Simulation summary

N1 Nb2 in P-3m1 / r2SCAN / theoretical VBM–CBM gap 0.00 eV; vs measured: N1 Nb2 (phase not stated): band gap = 0 eV (a metal, no gap)
Al1 Br1 O1 in P2_1/c / r²SCAN+D4 / theoretical VBM–CBM gap 4.14 eV